Computed values

With DFT (r2SCAN), we obtain for a Cu-for-Mg substitution (Cu_Mg) (site 2 of 2) in Mg2Cd3Zn3S8 in Pm, no. 6 (1 of 4 replaced) an a of 6.452 Å, a b of 3.934 Å, a cell parameter along the c axis of 13.93 Å, a doped-site bond distance d_avg, averaged over the 4 nearest neighbours of 2.323 Å and a volumetric strain based on volume per atom of -1.499 %.

With DFT (r2SCAN), we obtain for a Pb-for-Sn substitution (Pb_Sn) (next to 8 In and 4 Sn) in In4Sn5 in I4/mmm, no. 139 (1 of 15 replaced) an a of 10.07 Å, a cell parameter along the c axis of 4.822 Å, a doped-site bond distance d_avg, averaged over the 12 nearest neighbours of 3.397 Å and a volumetric strain based on volume per atom of 0.637 %.

With DFT (r2SCAN), we obtain for TiMo2TaSi4 in Pmm2, no. 25 an a of 3.118 Å, a b of 7.961 Å and a cell parameter along the c axis of 4.781 Å.

With DFT (r2SCAN), we obtain for Ba2AgAu4Sb3 in P-4m2, no. 115 an a of 4.828 Å, a cell parameter along the c axis of 11.15 Å, a theoretical density of 9.814 g cm⁻³, a mean nearest-neighbor separation of 2.938 Å and a mean nearest-neighbour (NN) distance of silver for a coordination number of 4 of 2.789 Å.

With DFT (r2SCAN), we obtain for FeAuZn in P4/nmm, no. 129 an a of 3.060 Å and a cell parameter along the c axis of 9.237 Å.

With DFT (r2SCAN), we obtain for Ga substituting for B (3-fold site) in Ru2B3 in P63/mmc (16.7% Ga) an a of 2.963 Å, a cell parameter along the c axis of 13.53 Å, a doped-site bond distance d_avg, averaged over the 3 nearest neighbours of 2.222 Å and a volumetric strain based on volume per atom of 10.01 %.

Calculations on an Ir-for-W substitution (Ir_W) in triclinic CuWO4 (1 of 4 replaced) with DFT (r2SCAN) (remark: not the ground state) yield an a of 4.641 Å, a b of 4.905 Å, a cell parameter along the c axis of 5.802 Å, a doped-site bond distance d_avg, averaged over the 6 nearest neighbours of 1.945 Å and a volumetric strain based on volume per atom of -1.718 %.

With DFT (PBEsol), we obtain for La2AgGa2 in C2/m an a of 10.77 Å, a b of 4.650 Å and a cell parameter along the c axis of 10.98 Å.

With DFT (r2SCAN), we obtain for a Pt-for-Ni substitution (Pt_Ni) in Y2NiZn in Fm-3m, no. 225 (1 of 8 replaced) an a of 6.943 Å, a doped-site bond distance d_avg, averaged over the 8 nearest neighbours of 3.026 Å and a volumetric strain based on volume per atom of 0.587 %.

Calculations on a Ga-for-Ge substitution (Ga_Ge) in ZrCuGe in I4/mmm, no. 139 (x_Ga = 10%) with DFT (r2SCAN) yield an a of 3.806 Å, a cell parameter along the c axis of 13.54 Å, a doped-site bond distance d_avg, averaged over the 9 nearest neighbours of 2.673 Å and a volumetric strain based on volume per atom of 0.077 %.

With r2SCAN+D3(BJ), we obtain for a Br-for-S substitution (Br_S) (next to 1 Nb and 2 Ta) in TaNb2WS8 in Pmm2, no. 25 (1 of 16 replaced) an a of 3.297 Å, a b of 12.35 Å, a cell parameter along the c axis of 5.720 Å, a doped-site bond distance d_avg, averaged over the 3 nearest neighbours of 2.688 Å and a volumetric strain based on volume per atom of 1.204 %.

With DFT (PBEsol), we obtain for Sc2TaNbO8 in P2 an a of 4.808 Å, a b of 5.673 Å, a cell parameter along the c axis of 5.090 Å, a theoretical density of 5.883 g cm⁻³, a mean nearest-neighbor separation of 1.948 Å and an angle β between the conventional lattice vectors a and c of 91.31 °.